DFT results

[r2SCAN+rVV10] Na2La2PaSe6 in C2/m, No. 12: saturation magnetisation μ_0M_s = 0.036 T
[r2SCAN+U] AgNi3O2F6 in P-3m1, No. 164: fractional change in magnetic moment per fractional change in volume = -0.51, bulk modulus B = 58.4 GPa
[r2SCAN] ErMo6Se8 in R-3, No. 148: elastic stiffness C15 = 3.4 GPa
[r2SCAN+rVV10] Ba2MgIn2P4 in C2/m: linear pressure coefficient of Eg = -8.0 meV/GPa, calculated band gap volume deformation potential = 0.40 eV, calculated derivative of the smallest direct gap with respect to ln V = 1.59 eV, bulk modulus B = 50.3 GPa
[r2SCAN with spin–orbit coupling] CsNbBr3Cl3 in R3m: Eg (r2SCAN+SOC) = 1.74 eV
[r2SCAN+rVV10] SrSb2 in Cmm2, No. 35: resistivity–mean free path product along the worst axis = 62.8 ×10⁻¹⁶ Ω m²
[r2SCAN+rVV10] C12H16CoN2O6 in C2/c: spacing between the uppermost valence band and the next one of like spin = 0.07 eV
[r2SCAN+U+rVV10] Rb3NaCo2Br8 in P-3m1, No. 164: distance to the convex hull = 38 meV per atom, crystallographic density Dx = 3.65 g/cm3